hybrid DFT (HSE06) run on zinc-blende SiC, substitutional Ti on the Si site (Ti_Si), electrically neutral (remark: from a small supercell, whose images affect the defect strongly) finished: Ti self-force constant (same in all directions) = 25.3 eV/Å²